A metal with a share of the trapped electrons at an O vacancy (charge 0) in amorphous indium gallium zinc oxide with an atomic ratio of In:Ga:Zn = 1:3:2 was studied in DFT-r2SCAN (remark: such values missed their lab check; a learned potential made the glass; some sites include a lasting rearrangement of the glass), where its arithmetic mean of the unsigned ⁶⁷Zn quadrupole couplings C_Q (eQV_zz/h) at 7 such zinc sites equals 21.5 MHz, its smallest absolute ⁶⁷Zn quadrupole coupling constant C_Q among 7 sites occupied by Zn equals 12.8 MHz, its ⁶⁷Zn NMR quadrupolar coupling magnitude abs(C_Q), highest of 7 Zn sites equals 36.5 MHz, its 1σ scatter of absolute ⁶⁷Zn C_Q values over 7 sites occupied by Zn equals 7.9 MHz, its ⁷¹Ga QCC magnitude (C_Q), avg. of 35 sites where the metal is Ga equals 18.6 MHz and its minimum absolute ⁷¹Ga quadrupolar coupling constant C_Q among 35 sites where that atom is Ga equals 5.4 MHz. Within HSE06 on r2SCAN geometries, the nearest metal to an H on metal at interstitial H (charge -1) in amorphous indium gallium zinc oxide with an atomic ratio of In:Ga:Zn = 4:2:3 (remark: such values missed their lab check; a learned potential made the glass; some sites include a lasting rearrangement of the glass; most sites probably have a lower form) is found to have an arithmetic mean of the unsigned ⁶⁷Zn quadrupole couplings C_Q (eQV_zz/h) at 8 such zinc sites of 21.2 MHz, a smallest absolute ⁶⁷Zn quadrupole coupling constant C_Q among 8 sites occupied by Zn of 9.7 MHz, a ⁶⁷Zn NMR quadrupolar coupling magnitude abs(C_Q), highest of 8 Zn sites of 34.3 MHz, a 1σ scatter of absolute ⁶⁷Zn C_Q values over 8 sites occupied by Zn of 7.2 MHz and an average of abs(C_Q) for zinc-67 over the 5 sites where it is bound to 3 O and 1 H of 23.7 MHz.